skutterudite BaPt$_{4}$Ge$_{12}$ | PBE (remark: metallic, and in good metals electrons carry most of the heat) | Debye mean of the sound speeds 1.37 km/s | highest sound speed in any direction 4.01 km/s | lowest sound speed in any direction 0.91 km/s | acoustic impedance of a polycrystal 31.6 MRayl | least lattice thermal conductivity at 300 K by Cahill's model 0.44 W/(m K)
PdPb (P6$_{3}$/mmc) | r2SCAN (remark: metallic, and in good metals electrons carry most of the heat) | Debye mean of the sound speeds 1.54 km/s | highest sound speed in any direction 3.56 km/s | lowest sound speed in any direction 0.98 km/s | acoustic impedance of a polycrystal 38.3 MRayl | least lattice thermal conductivity at 300 K by Cahill's model 0.41 W/(m K)
La$_{2}$O$_{2}$Te (lanthanum oxytelluride) (I4/mmm) | r2SCAN | Debye mean of the sound speeds 2.57 km/s | highest sound speed in any direction 4.92 km/s | lowest sound speed in any direction 1.84 km/s | acoustic impedance of a polycrystal 27.9 MRayl | least lattice thermal conductivity at 300 K by Cahill's model 0.59 W/(m K)
Sr$_{2}$Y$_{5}$As$_{4}$ (P$\bar{3}$m1) | PBEsol (remark: metallic, and in good metals electrons carry most of the heat) | Debye mean of the sound speeds 1.99 km/s | highest sound speed in any direction 4.23 km/s | lowest sound speed in any direction 1.16 km/s | acoustic impedance of a polycrystal 16.9 MRayl | least lattice thermal conductivity at 300 K by Cahill's model 0.41 W/(m K)
Li2AlF5 (C2/m) | r2SCAN | Debye mean of the sound speeds 3.77 km/s | highest sound speed in any direction 8.29 km/s | lowest sound speed in any direction 2.81 km/s | acoustic impedance of a polycrystal 16.4 MRayl | least lattice thermal conductivity at 300 K by Cahill's model 1.26 W/(m K)
rutile-type zirconia (P4$_{2}$/mnm) | r2SCAN | Debye mean of the sound speeds 4.71 km/s | highest sound speed in any direction 9.39 km/s | lowest sound speed in any direction 2.69 km/s | acoustic impedance of a polycrystal 42.8 MRayl | least lattice thermal conductivity at 300 K by Cahill's model 1.30 W/(m K)
Be3Al3C3N (R3m) | r2SCAN | Debye mean of the sound speeds 7.93 km/s | highest sound speed in any direction 12.38 km/s | lowest sound speed in any direction 6.55 km/s | acoustic impedance of a polycrystal 33.3 MRayl | least lattice thermal conductivity at 300 K by Cahill's model 1.78 W/(m K)
AcPdSn (Imm2) | r2SCAN (remark: metallic, and in good metals electrons carry most of the heat) | Debye mean of the sound speeds 1.91 km/s | highest sound speed in any direction 3.67 km/s | lowest sound speed in any direction 1.55 km/s | acoustic impedance of a polycrystal 30.8 MRayl | least lattice thermal conductivity at 300 K by Cahill's model 0.41 W/(m K)